Simulation summary

| crystal | space group | method | remark | highest zone-center phonon frequency [cm⁻¹] |
|---|---|---|---|---|
| monoclinic Ag$_{7}$Ni$_{3}$ | No. 12 | MACE-MPA-0 (machine-learned potential) | without LO-TO splitting | 178 |
| orthorhombic InKSe | No. 63 | DFT (PBEsol) | without LO-TO splitting | 187 |
| Zr4GaCdC2 | P-6m2 | SevenNet-l3i5 (machine-learned potential) | without LO-TO splitting | 477 |
| rhombohedral O$_{6}$Si$_{2}$SrZn | No. 148 | r²SCAN+D3(BJ)-ATM | without LO-TO splitting | 791 |